When a 6-atom Al cluster on Ru(0001) (lowest form found, unreacted with the surface) is calculated with RPBE (remark: the same calculation in r2SCAN+rVV10 missed its lab check; a much lower form may have been missed; a larger cell may hold a lower, longer shape), the per-atom dissociation energy of the supported cluster into isolated adatoms is 0.27 eV, the energy cost of splitting off one atom as an isolated adatom is 0.61 eV, the per-atom energy with the bulk metal as zero is -0.85 eV, the binding energy per atom relative to free atoms (positive = bound) is 4.01 eV, the fragmentation energy into adsorbed clusters of 4 and 2 atoms is 0.98 eV and the fragmentation energy into adsorbed clusters of 3 and 3 atoms is 0.65 eV.

We ran HSE06 on r²SCAN geometries on an O atom (bonded to 2 In and 1 Zn at 1.98 to 2.08 Å) in amorphous 5:1:6 indium-gallium-zinc oxide (quenched sample no. 3, free of defects) (remark: such values missed their lab check; a learned potential made the glass) and found that its NQCC C_Q for ¹⁷O is 5.34 MHz.

We ran optB88-vdW//rev-vdW-DF2 on Al(CH2CHCH2)(CH3)2 on Al/Co-terminated CoAl(110) (remark: the same calculation in rev-vdW-DF2 missed its lab check on binding energies; a bond is so stretched that an adsorbate may be little more than its pieces; some starts fell apart, so it may be short-lived) and found that its free energy of adsorption with harmonic vibrational contributions at 200 °C and 10 Pa is -1.18 eV, its free energy of adsorption with harmonic vibrational contributions at 300 °C and 10 Pa is -0.89 eV and its free energy of adsorption with harmonic vibrational contributions at 400 °C and 10 Pa is -0.61 eV.

When 1T-rhodium ditelluride [P-3m1] (crystal structure from r2SCAN) is calculated with r²SCAN + Boltzmann transport with a constant mean free path (remark: not checked against measurements; without dispersion, so weakly bound layers or chains may lie too far apart), the three-axis average of the transverse orbital MR at a field-mean free path product of 100 T nm is 0.78 %, the three-axis average of the transverse orbital MR at a field-mean free path product of 1000 T nm is 24 %, the orbital LMR at B × MFP = 100 T nm (mean of three axes) is 0.59 % and the orbital LMR at B × MFP = 1000 T nm (mean of three axes) is 24 %.

We ran r²SCAN+rVV10 on an unsupported 8-cation-layer slab model of the (110) surface of cubic fluorite CeO2 (Fm-3m) (1 NH3(ads) per side per cell, cell area 42 Å²) (remark: not checked against measurements) and found that its average M–NH3 bond length for surface NH3 coordinated to 1 cation is 2.75 Å, its mean Bader charge q_B of surface NH3 ligands bound to 1 metal centre is 0.03 e, its average bond length d_avg of surface O coordinated to 3 metal atoms is 2.31 Å and its average Bader charge of 3-fold coordinated surface O is -1.17 e.

When a Ga atom (bonded to 5 O at 1.90 to 2.00 Å) in melt-quenched amorphous InGaZnO4 (quench rate 270 K/ps) (quenched sample no. 8, free of defects) is calculated with HSE06 on r²SCAN geometries (remark: such values missed their lab check; a learned potential made the glass), the C_Q(⁷¹Ga) is 16.6 MHz.

When a surface O atom (bonded to H and Zr, and to Si of the adsorbate; donating an H bond to Cl; 0.4 Å above the adsorbate-free surface's top heavy atom) beside reacted Si(nPr)Cl3 (split into C3H7Cl2Si (on O and Zr) and Cl (on Zr)) on hydroxylated monoclinic ZrO2(-111) surface (4.5 bridging OH/nm²) (0.75 nm⁻² coverage) is calculated with r²SCAN on r²SCAN+rVV10 geometries (remark: other products may be lower), the ground-state QTAIM charge of O is -1.47 e and the O Bader charge (core-hole state, incl. hole charge) is -0.90 e.

When the reaction [C6H6N]* + MoOF4 → F* + [C6H6N]MoOF3 at a full inhibitor layer of aniline (bound by aniline + OH* → C6H6N* + H2O; 4.5 per nm²) on amorphous Al2O3 film surface with an areal OH density of 7.2/nm² (10 Pa gas pressure, 1.11 nm² cell) is calculated with transition-state theory on optB88-vdW//r²SCAN+rVV10 (remark: not checked against measurements; from a constrained structure, not a true saddle; in the adsorbed product the ligand only bridges to the surface; one patch of a glass that a learned potential made; the slab has a lower form; the top may be a constrained point on the way into the layer; with estimated vibrations), the base-10 logarithm of the reverse rate coefficient in s⁻¹ at 400 °C is 6.9.

We ran r²SCAN+rVV10 on HfI4 adsorbed on a full inhibitor layer of acetylacetone (enol) (bound by Hacac → C5H7O2* + ½ H2; 2.7 per nm²) on bare (110) face of tungsten (supercell area of 1.48 nm²) (remark: not checked against measurements) and found that its energy of molecular adsorption, with negative values meaning bound is -0.57 eV.

We ran ωB97M-V//r²SCAN+rVV10 on the TaF5 adsorption complex on OH-covered amorphous SiO2, with 4.1 OH groups/nm² (molecularly adsorbed at 0.69 per nm²) (remark: the same calculation in r2SCAN+rVV10 missed its lab check; one small patch, and a learned potential made the glass; counts from the monomer, though the vapour can be largely dimers; the surface is metastable, as it has a lower form) and found that its adsorption energy (negative if bound) is -1.38 eV.

We ran RPBE//r²SCAN+rVV10 on the reaction Si2H6(g) → Si2H5* + H* (dissociative adsorption; Si2H5 goes to the Ge atom and H to the Si atom) at the two atoms of one dimer (bare Ge and bare Si) on adsorbate-free Ge(001)-(2×1) (surface supercell of 2.56 nm²) (remark: not checked against measurements) and found that its precursor-state adsorption energy before reaction (negative = bound) is 0.24 eV and its reaction energy from separated reactants to product is -1.12 eV.

When an O vacancy in amorphous In-Ga-Zn oxide (In:Ga:Zn = 1:1:4) (156-atom sample no. 5, Fermi level at the conduction band minimum, against ½O2) is calculated with DD-PBE0 (remark: a learned potential made the glass; not checked against measurements), the site-minimum formation energy, charge 0 is 2.55 eV.